crystal	symmetry	system	method	remark	result
alpha-quartz SiO2	-	C_O-Cu_i pair, ground-state configuration in each charge state	HSE06	not checked against measurements	relaxation volume (charge state -1, electron reservoir at the VBM) 25.4 Å3; ΔV_rel (q = -1, E_F = E_C) 8.6 Å3; dΔE_f/dε for (001) in-plane biaxial strain (positive in tension), q = -1, ε_F = 0 at the VBM -85 meV/%; strain sensitivity of the defect formation energy under [100] uniaxial tensile stress, signed minimum over orientations (q = -1, Fermi level at VBM) -48 meV/%; upper limit over orientations of the formation energy vs. tensile strain slope, uniaxial stress along [100], charge -1, Fermi energy at the valence band edge -35 meV/%
C_O with added H near the a-Al2O3/a-InGaZn4O7 interface	-	depth in a-InGaZn4O7 = 6.6 Å, relative to interface 1	r2SCAN	one site in one model; a nearby site is lower; a lower state of another sort isn't counted; includes a wider rearrangement of the stack; an unsure charge correction; the passivant doesn't stay bonded at the defect; its depth differs with its charge; not checked against measurements	binding energy versus interstitial H 6.9 Å into amorphous InGaZn4O7, positive if bound, p-type limit with E_F at the a-InGaZn4O7 VBM -0.38 eV; E_b(H) referenced to H interstitial 6.9 Å inside a-InGaZn4O7, bound > 0, E_F = midgap of a-InGaZn4O7 -0.38 eV
ZrSi2	Cmcm	Be migration by the vacancy mechanism, on Si's site, paired with a vacancy of Si, axes c < a < b	optB86b-vdW on r2SCAN geometries	not checked against measurements	impurity–vacancy binding energy (positive if attractive) -0.24 eV
TaC	Fm-3m	in shear on (001) along [110], other stresses relaxed	r2SCAN	-	stiffness of the softest long-wavelength acoustic mode at a shear strain of 14% 156.2 GPa; stiffness of the softest long-wavelength acoustic mode at a shear strain of 17.5% 115.8 GPa
amorphous GeO2	-	reaction Ge-O + HBr → Ge-Br + H-O of one molecule with one Ge-O bond, at one 1.74 Å bond picked as typical, with the attacked Ge bonded to 4 O, and the leaving O to 2 Ge at an angle of 127° to the bond	PBE0-D3(BJ) on r2SCAN+rVV10 geometries	a learned potential made the glass	theoretical zone-center band gap of the bare supercell before adding the molecule 6.01 eV; theoretical E_g (supercell, Γ, pre-reaction complex) 4.80 eV
elementary step SiH3CH3* → CH3* + SiH3* on CoSi(100) (Co/Si termination) precovered with 3.4 CO per nm²	-	supercell area of 1.17 nm²	rev-vdW-DF2	this method missed its lab check on clean surfaces' barriers	reaction barrier measured from the adsorbed reactant 1.07 eV; E_TS − E(separately adsorbed products) 1.24 eV; transition-state energy referenced to the vapour-phase reactant -0.34 eV
zincblende GaAs	F-43m	Zr_Ga defect, total spin moment of 0 μB in the +1 charge state and 1 μB in the 0 charge state	r2SCAN	such barriers missed their lab check, and real ones can be far lower	nonradiative electron capture barrier in the Marcus approximation, charge state +1 before capture 0.00 eV; ΔE_b for hole capture, q = 0 (classical, from potential energy curves along the configuration coordinate) 2.21 eV; E_b (Marcus), hole capture, q = 0 2.10 eV
the reaction CH3N(CH2)CH2CH(CH3)O* → CH3NCH2CH(CH3)O* + CH2* on Al/Cu-terminated θ-CuAl2(101)	-	-	optB88-vdW//rev-vdW-DF2	not checked against measurements; the surface itself rearranges	reaction energy relative to isolated adsorbed species, without coadsorbate interactions -0.31 eV
CH3CH2OH(ads) → CH3CH2O(ads) + H(ads) on Me-amd-precovered (3.1 nm⁻²) Ru(0001)	-	1.59 nm² cell, Me-amd: N,N'-dimethylacetamidinate	rev-vdW-DF2	this method missed its lab check on clean surfaces' barriers; any barrier to entering the layer is left out	transition-state energy referenced to the vapour-phase reactant 0.27 eV
GaN(10-10), clean surface	-	band of the symmetric N-C stretch of CH3 bonded to N (4 modes per cell) at the reacting site after the step Hf(NMe2)4 → Hf(NMe2)3* + NMe2*, 1.0 nm² surface cell	PBEsol	not checked against measurements; the product may have lower forms; rough, from few k-points	in-plane IR intensity per cell (x + y) 88 km/mol
aqueous reaction H3PO4 + [Si(O)(OSiH3)3]⁻ → [Si(O)(OSiH3)2(OP(O)(OH)2)]⁻ + SiH3(OH)	-	1 M undissociated species in pure water, implicit solvent only	LC-ωPBE-D3(BJ)/SMD//B3LYP-D4	checked against only a few measurements	reaction Gibbs energy Δ_rG at 25 °C -69.7 kJ/mol
m-HfO2(001) (hydroxylated, 7.6 bridging OH per nm²)	-	ordered monolayer of the silanetriol C10H7F17O3Si (O-H* + R-Si(OH)3 → O-Si(OH)2R* + H2O, R = 1H,1H,2H,2H-perfluorodecyl)	r2SCAN+rVV10 on rev-vdW-DF2 geometries	this kind of calculation missed its lab check; the silanes aren't cross-linked	grafting density σ with the lower energy per molecule (tested at 2.53 and 3.79) 3.79 molecules/nm²